DFT results

## PdPbSb (space group F-43m)
DFT-r2SCAN results
heat of formation: -0.2 eV/atom